compound  symmetry  theory  calculated bandgap [eV]
S4TiZr2  C2/m  HSE06  0.00